Calculated properties

| Crystal | Symmetry | Case | Method | Result |
|---|---|---|---|---|
| tetragonal MgPt6Sn | P4/mmm, tetragonal | neutral platinum vacancy (next to 2 Mg, 8 Pt and 2 Sn), 32 atoms per supercell | DFT-HSE06 | N(E) within ~0.4 eV of E_F 0.461 states/eV per atom |
| monoclinic Bi3InSe6 | Cm, monoclinic | substitutional silicon impurity at the bismuth site (site 2 of 3), 1-in-9 replacement | DFT (LDA) | total spin moment per cell 0.989 μ_B; largest local magnetic moment (spin contribution) 0.393 μ_B |